Q: What does ωB97M-V//ωB97X-D3(BJ) give for the gas-phase oxidative addition Rh(MeCp) + Cl2 → Rh(MeCp)Cl2 (remark: this method missed its lab check on transition metals' reaction enthalpies)?
A: The ΔH_rxn at 298 K is -429.3 kJ mol⁻¹, the reaction free energy ΔG at 100 °C and 1 bar is -367.8 kJ mol⁻¹, the reaction free energy ΔG at 200 °C and 1 bar is -350.6 kJ mol⁻¹, the reaction free energy ΔG at 300 °C and 1 bar is -333.3 kJ mol⁻¹ and the reaction free energy ΔG at 400 °C and 1 bar is -316.1 kJ mol⁻¹.

Q: What does PW6B95-D3(BJ)//ωB97X-D3(BJ) give for the gas-phase formation of TaH3I2 and BH2I from TaH2I3 and BH3 via ligand exchange (remark: not checked against measurements)?
A: The ΔH_rxn at 298 K is 86.2 kJ mol⁻¹.

Q: What does PW6B95-D3(BJ)//ωB97X-D3(BJ) give for the gas-phase ligand exchange Mo(CH2CHCH2)Cp(CO)2 + Al(C2H5)3 → Mo(C2H5)Cp(CO)2 + Al(CH2CHCH2)(C2H5)2 (remark: not checked against measurements)?
A: The ΔH_rxn at 298 K is 78.9 kJ mol⁻¹.

Task: estimate the ωB97M-V//ωB97X-D3(BJ) result for the gas-phase formation of ReHF5 and BH2F from ReF6 and BH3 via ligand exchange (remark: not checked against measurements; strong spin-orbit coupling is left out).
Answer: ΔH_rxn at 298 K -66.7 kJ mol⁻¹, reaction free energy ΔG at 100 °C and 1 bar -80.4 kJ mol⁻¹, reaction free energy ΔG at 200 °C and 1 bar -83.9 kJ mol⁻¹, reaction free energy ΔG at 300 °C and 1 bar -87.3 kJ mol⁻¹ and reaction free energy ΔG at 400 °C and 1 bar -90.6 kJ mol⁻¹

Task: estimate the PBE0-D3(BJ)//ωB97X-D3(BJ) result for the gas-phase ligand exchange In(C2H5)2Cl + Zn(C2H5)2 → In(C2H5)3 + Zn(C2H5)Cl (remark: not checked against measurements).
Answer: ΔH_rxn at 298 K 5.9 kJ mol⁻¹

Q: What does ωB97M-V//ωB97X-D3(BJ) give for the gas-phase formation of Ti(CH3)(NH2)2Cl and HCl from Ti(CH3)(NH2)Cl2 and NH3 by protonolysis (remark: this method missed its lab check on transition metals' reaction enthalpies)?
A: The ΔH_rxn at 298 K is 81.1 kJ mol⁻¹, the reaction free energy ΔG at 100 °C and 1 bar is 78.6 kJ mol⁻¹, the reaction free energy ΔG at 200 °C and 1 bar is 77.5 kJ mol⁻¹, the reaction free energy ΔG at 300 °C and 1 bar is 76.2 kJ mol⁻¹ and the reaction free energy ΔG at 400 °C and 1 bar is 74.6 kJ mol⁻¹.

Task: estimate the PBE0-D3(BJ)//ωB97X-D3(BJ) result for the formation of Mo(N(CH3)2)3(SiH3) and SiH3N(CH3)2 from Mo(N(CH3)2)4 and Si2H6 in the gas phase (remark: not checked against measurements; a ground state's spin is unsure).
Answer: ΔH_rxn at 298 K 6.2 kJ mol⁻¹

Q: What does r²SCAN-D4//ωB97X-D3(BJ) give for the gas-phase ligand exchange Ga(CH3)3 + BBr3 → Ga(CH3)2Br + BBr2CH3 (remark: not checked against measurements)?
A: The ΔH_rxn at 298 K is -113.2 kJ mol⁻¹.

Q: What does PBE0-D3(BJ)//ωB97X-D3(BJ) give for the gas-phase formation of Mo(OH)4F2 and HF from Mo(OH)3F3 and H2O by protonolysis (remark: the same calculation in ωB97M-V missed its lab check on transition metals' reaction enthalpies)?
A: The ΔH_rxn at 298 K is 22.7 kJ mol⁻¹.

Task: estimate the ωB97M(2)//PBE0-D3(BJ) result for the gas-phase reaction CF2C(OH)CHC(CF3)OH → CF2C(O)CHC(CF3)OH + H (remark: not checked against measurements).
Answer: enthalpy of reaction at 298 K 299.4 kJ mol⁻¹

Q: What does CCSD(T)//ωB97X-D3(BJ) give for the gas-phase formation of Sn(CH3)Cl3 and Ga(CH3)2Cl from SnCl4 and Ga(CH3)3 via ligand exchange (remark: not checked against measurements)?
A: The ΔH_rxn at 298 K is -82.1 kJ mol⁻¹.

Task: estimate the PBE0-D3(BJ)//ωB97X-D3(BJ) result for the gas-phase protolysis HfCl4 + CH3CH(CH3)OH → Hf(CH3CH(CH3)O)Cl3 + HCl (remark: the same calculation in ωB97M-V missed its lab check on transition metals' reaction enthalpies).
Answer: ΔH_rxn at 298 K -7.0 kJ mol⁻¹

Q: What does r²SCAN-D4//ωB97X-D3(BJ) give for the gas-phase ligand exchange Ni(acac)2 + Al(CH3)3 → Ni(acac)(CH3) + Al(acac)(CH3)2 (acac: acetylacetonate) (remark: not checked against measurements; a ground state's spin is unsure)?
A: The ΔH_rxn at 298 K is -71.5 kJ mol⁻¹.

Q: What does PBE0-D3(BJ)//ωB97X-D3(BJ) give for the gas-phase formation of AlH(CH3)F and SiF3CH3 from AlH(CH3)2 and SiF4 via ligand exchange (remark: not checked against measurements)?
A: The ΔH_rxn at 298 K is -68.9 kJ mol⁻¹.

Q: What does ωB97M-V//ωB97X-D3(BJ) give for the gas-phase formation of TaH4Cl and HCl from TaH3Cl2 and H2 by protonolysis (remark: this method missed its lab check on transition metals' reaction enthalpies)?
A: The ΔH_rxn at 298 K is 190.6 kJ mol⁻¹, the reaction free energy ΔG at 100 °C and 1 bar is 179.3 kJ mol⁻¹, the reaction free energy ΔG at 200 °C and 1 bar is 176.3 kJ mol⁻¹, the reaction free energy ΔG at 300 °C and 1 bar is 173.5 kJ mol⁻¹ and the reaction free energy ΔG at 400 °C and 1 bar is 170.7 kJ mol⁻¹.

Task: estimate the r²SCAN-D4//ωB97X-D3(BJ) result for the gas-phase reaction Hf(CH3O)(MeCp)2(CH3) + Si(NH2)4 → Hf(CH3O)(MeCp)(CH3)(NH2) + Si(NH2)3(cyclo[C(CH3)CHCHCHCH]) (second reactant: a molecular model of an amino group; surface modeled: silicon nitride) (remark: not checked against measurements).
Answer: ΔH_rxn at 298 K 129.8 kJ mol⁻¹